Simulation summary

## m-HfO2, N in an interstitial position paired with Ta at the Hf position (N_i–Ta_Hf), charge -3, spin 1/2, about C1 symmetry, nucleus: Ta with 6 O at 1.98 to 2.33 Å and 1 N at 2.10 Å, part of the defect and with the most spin
hybrid DFT (HSE06) results
remark: transition-metal guests' couplings missed their lab check; much of the isotropic part may be the PAW potential's error; the PAW potential made test molecules' isotropic parts too large; the orbital term is left out, and may be large; the isotropic part lacks core polarization; in a test radical the isotropic part was over 25% off the all-electron value
A(¹⁸¹Ta) principal component (smallest in magnitude): -222 MHz
intermediate-magnitude principal value of the ¹⁸¹Ta hyperfine coupling tensor: -339 MHz
largest-magnitude principal value of A(¹⁸¹Ta): -429 MHz